Simulation summary

[DFT-r2SCAN] ZnLiKO2 (C2/m, monoclinic): energy separation ΔE to the next valence band = 0.00 eV
[DFT-r2SCAN] Sc2NiPdSb2 (Pm): energy separation ΔE to the next valence band = 0.00 eV
[DFT-r2SCAN] TaNdO4 (P2/c, monoclinic): energy separation ΔE to the next valence band = 0.15 eV
[r²SCAN+rVV10] In2Ca2S5 (P-3m1, trigonal): energy separation ΔE to the next valence band = 0.00 eV
[r²SCAN+rVV10] CsBaZnBr5 (C2/c): energy separation ΔE to the next valence band = 0.00 eV
[DFT-r2SCAN] La2SeF4 (P42/mnm): energy separation ΔE to the next valence band = 0.00 eV
[DFT-r2SCAN] HgZnS2 (Pna21): energy separation ΔE to the next valence band = 0.00 eV
[r²SCAN+rVV10] C16H22Cl6F2N2Sn (P-1): energy separation ΔE to the next valence band = 0.06 eV
[r²SCAN+rVV10] Sc2SmRb3Te6 (C2/m, monoclinic): energy separation ΔE to the next valence band = 0.00 eV
[DFT-r2SCAN] Li2Ti6O13 (C2/m): energy separation ΔE to the next valence band = 0.00 eV
[DFT-r2SCAN] ZnTeO3 (Pnma, orthorhombic): energy separation ΔE to the next valence band = 0.23 eV
[DFT-r2SCAN] PmCN2Cl (P21/m, monoclinic): energy separation ΔE to the next valence band = 0.00 eV
[r²SCAN+rVV10] BiTl2CsBr6 (R3, rhombohedral): energy separation ΔE to the next valence band = 0.24 eV
[DFT-r2SCAN] HfY2Se5 (Pnma, orthorhombic): energy separation ΔE to the next valence band = 0.10 eV
[r²SCAN+rVV10] SnRb2TeS2 (C2/m, monoclinic): energy separation ΔE to the next valence band = 0.30 eV
[r²SCAN+rVV10] AlBa3P3 (P21/c, monoclinic): energy separation ΔE to the next valence band = 0.00 eV
[DFT-r2SCAN] Cu4SnP10 (R3m): energy separation ΔE to the next valence band = 0.02 eV
[r²SCAN+rVV10] C14H11Cl2N (P21, monoclinic): energy separation ΔE to the next valence band = 0.00 eV
[r²SCAN+rVV10] CuPbRbS2 (P2/c, monoclinic): energy separation ΔE to the next valence band = 0.56 eV
[r²SCAN+rVV10] Cs2RbInAs2 (Ibam): energy separation ΔE to the next valence band = 0.03 eV
[DFT-r2SCAN] Ca5P3H (P63/mcm, hexagonal): energy separation ΔE to the next valence band = 1.39 eV
[r²SCAN+rVV10] Tl2Te3 (Cc, monoclinic): energy separation ΔE to the next valence band = 0.20 eV
[DFT-r2SCAN] ordered PbZr0.5Ti0.5O3 (Cm, monoclinic): energy separation ΔE to the next valence band = 0.78 eV
[DFT-r2SCAN] tolovkite (IrSbS) (P213): energy separation ΔE to the next valence band = 0.05 eV